Computed values

Task: estimate the HISS result for Au6AgBi5In4 [Fmmm] (remark: doubtful: the cell and its end members may not have kept one structure).
Answer: alloy formation enthalpy from the Pmmm parent compounds Au3Ag3In2 and Au3Bi3In2 22.49 meV per atom

Task: estimate the GW (G0W0 from PBE) result for Au1 Cl1 Cs1 Rb1 [R3m].
Answer: calculated minimum direct energy gap 5.126 eV

Q: What does B3PW91 give for P_Se (site 2 of 2) in SeO2 (selenium(IV) oxide) [Pmc21] (sublattice concentration 1/8)?
A: The calculated widest gap in the density of states around E_F is 3.433 eV, the calculated occupied-unoccupied gap is 3.433 eV, the net spin magnetisation per cell is 1 μ_B and the largest atomic spin magnetic moment is 0.284 μ_B.

Task: estimate the HSE06 result for a (11-20)-oriented surface of Al2 N4 Sc1 Y1 [R3m] (slab thickness = 7.8 Å).
Answer: average distance from each atom to its closest neighbor 2.021 Å, film thickness (nucleus to nucleus) 6.848 Å and minimum nearest-neighbour distance 1.923 Å

Task: estimate the TM result for V_Ti⁰ in Al1 Ti2 Zn1 [P4/mmm] (32-atom simulation cell).
Answer: electronic density of states near the Fermi level (within about 0.4 eV) 0.927 states/eV per atom

Q: What does r2SCAN give for a (010)-oriented surface of Ni3 O6 Tl1 [C2/m] (slab thickness = 16.9 Å)?
A: The surface energy is 0.95 J m⁻².

Task: estimate the HSE06 result for Co1 Ni1 [P2/m].
Answer: magnetic moment 1.39 μB/atom
Experiment gives Co0.5Ni0.5 (alloy, fcc, Fm-3m) a saturation moment per atom of 1.173 μB (298 K).

Q: What does HSE06 give for a (10-10)-oriented surface of Pd2 Sn1 Y1 [P63/mmc] (slab thickness = 3.9 Å)?
A: The work function is 3.53 eV.